{"formula": "AsFeO4(1 0 0)", "sg": "Pmn2_1", "case": "8.7 Å film", "xc": "PBEsol+U", "remark": "not the ground state", "maximum site-projected spin moment [μ_B]": 4.169}
{"formula": "VTlF2", "case": "(11-20) film, about 10 Å thick (on the ordered crystal's own axes), with Ga for the outermost Tl", "xc": "HSE06", "maximum site-projected spin moment [μ_B]": 2.421}
{"formula": "BrCdCl2Cs", "sg": "P4/mmm", "case": "neutral point defect v(Cs), 40-atom cell", "xc": "HLE17", "maximum site-projected spin moment [μ_B]": 0.061}
{"formula": "CuF6Zr(0 0 1)", "sg": "C2/m", "case": "4.1 Å film", "xc": "HSE06", "remark": "doubtful", "maximum site-projected spin moment [μ_B]": 0.846}